Calculated properties

| crystal | space group | method | remark | result |
|---|---|---|---|---|
| La2InFeO6 | #148 | hybrid DFT (HSE06) | not the ground state; doubtful | hole mass (harmonic mean over directions) 0.940 m_e |
| Rb4CdP2 | #166 | DFT (PBEsol) | - | hole mass (harmonic mean over directions) 1.866 m_e; shear modulus (Hill average) 7.36 GPa; Young's modulus (Hill average) 19.09 GPa; elastic constant C11 27.18 GPa; elastic constant C12 10.09 GPa |
| Li2BeSiTe4 | I-4 | DFT (PBEsol) | - | hole mass (harmonic mean over directions) 0.351 m_e; shear modulus (Hill average) 13.98 GPa; Young's modulus (Hill average) 36.73 GPa; elastic constant C11 48.81 GPa; elastic constant C12 20.47 GPa |
| LuSc3S4F4 | I4mm | DFT (r2SCAN) | - | hole mass (harmonic mean over directions) 0.520 m_e; highest zone-centre vibration of the computed cell 430.0 cm⁻¹; energy of mixing from ScSF and LuSF in the P4/nmm structure 9.521 meV/atom |
| Fr2Rb2CuAg3Te4 | #8 | DFT (PBEsol) | - | hole mass (harmonic mean over directions) 0.110 m_e; shear modulus (Hill average) 15.72 GPa; Young's modulus (Hill average) 39.77 GPa; highest zone-centre vibration of the computed cell 167.6 cm⁻¹; energy of mixing from FrRbAg2Te2 and FrRbCu2Te2 in the P-3m1 structure 9.093 meV/atom; Poisson's ratio (Hill average) 0.265 |
| NaRbBi2S4 | #5 | DFT (PBEsol) | - | hole mass (harmonic mean over directions) 1.401 m_e; shear modulus (Hill average) 9.79 GPa; Young's modulus (Hill average) 25.28 GPa; Poisson's ratio (Hill average) 0.291; longitudinal speed of sound in a polycrystal 2.615 km/s |
| ZnSc2O4 | Fd-3m | DFT (r2SCAN) | - | hole mass (harmonic mean over directions) 1.004 m_e |
| CsAlSe2 | C2/c | DFT (PBEsol) | - | hole mass (harmonic mean over directions) 1.350 m_e; shear modulus (Hill average) 7.41 GPa; Young's modulus (Hill average) 18.99 GPa; Poisson's ratio (Hill average) 0.282; longitudinal speed of sound in a polycrystal 2.476 km/s |
| AuTaO3 | R-3c | DFT (PBEsol) | - | hole mass (harmonic mean over directions) 1.107 m_e; shear modulus (Hill average) 61.84 GPa; Young's modulus (Hill average) 170.0 GPa; elastic constant C11 317.0 GPa; elastic constant C12 171.6 GPa |
| AuGaSTe | #9 | OFR2 | - | hole mass (harmonic mean over directions) 0.512 m_e |
| MgCaTe2 | #123 | r2SCAN-L | - | hole mass (harmonic mean over directions) 0.320 m_e |
| HfSiGe2O8 | #12 | AM05 | - | hole mass (harmonic mean over directions) 1.584 m_e |
| MgCdSnS3 | #156 | r2SCAN+D3(BJ) | - | hole mass (harmonic mean over directions) 0.563 m_e |
| SrMg5P4 | #164 | DFT (r2SCAN) | - | hole mass (harmonic mean over directions) 0.363 m_e; shear modulus (Hill average) 35.07 GPa; Young's modulus (Hill average) 88.65 GPa; elastic constant C11 116.7 GPa; elastic constant C12 51.04 GPa |
| Sc3In2GaN6 | P2/m | DFT (PBEsol) | - | hole mass (harmonic mean over directions) 0.523 m_e; shear modulus (Hill average) 124.5 GPa; Young's modulus (Hill average) 308.6 GPa; Poisson's ratio (Hill average) 0.240; longitudinal speed of sound in a polycrystal 7.610 km/s |
| Li4NBr | #166 | DFT (PBEsol) | doubtful | hole mass (harmonic mean over directions) 0.933 m_e |
| CaS2O6 | R3 | r2SCAN+D3(BJ) | doubtful | hole mass (harmonic mean over directions) 2.619 m_e |
| RbCdSbBr3Cl3 | #1 | OFR2 | doubtful | hole mass (harmonic mean over directions) 2.769 m_e |
| InGaBSb3 | Cc | DFT (PBEsol) | - | hole mass (harmonic mean over directions) 0.091 m_e; shear modulus (Hill average) 36.22 GPa; Young's modulus (Hill average) 90.54 GPa; Poisson's ratio (Hill average) 0.250; Vickers hardness (empirical estimate) 5.470 GPa |
| YLu5WO12 | #1 | DFT (PBEsol) | doubtful | hole mass (harmonic mean over directions) 2.056 m_e |
| NaBaScWO6 | F-43m | hybrid DFT (HSE06) | doubtful | hole mass (harmonic mean over directions) 1.510 m_e |
| Sr2SF2 | I4/mmm | MGGAC | doubtful | hole mass (harmonic mean over directions) 1.157 m_e |
| Cs2SnCl2I2 | #139 | WC | - | hole mass (harmonic mean over directions) 0.280 m_e |
| Cs3KH4 | #221 | MS1 | - | hole mass (harmonic mean over directions) 0.769 m_e |
| Rb2CdO2 | I4/mmm | DFT (r2SCAN) | - | hole mass (harmonic mean over directions) 2.105 m_e |
| K3Ag3AsP | #160 | TASK | - | hole mass (harmonic mean over directions) 0.656 m_e |
| LiSrCuF6 | #149 | r2SCAN+D4 | doubtful | hole mass (harmonic mean over directions) 5.174 m_e |
| TiSiO4 | #109 | r2SCAN+rVV10 | - | hole mass (harmonic mean over directions) 1.534 m_e |
| BaMnWO6 | #149 | DFT (r2SCAN) | - | hole mass (harmonic mean over directions) 1.933 m_e; largest spin moment on one atom 2.652 μB |
| Zn2GeSiN4 | I-42m | LAK | - | hole mass (harmonic mean over directions) 1.303 m_e |
| CaSnP2O8 | #12 | r2SCAN+D3(BJ)-ATM | doubtful | hole mass (harmonic mean over directions) 2.032 m_e |
| Zr2N2O | #139 | LDA (VWN) | doubtful | hole mass (harmonic mean over directions) 0.747 m_e |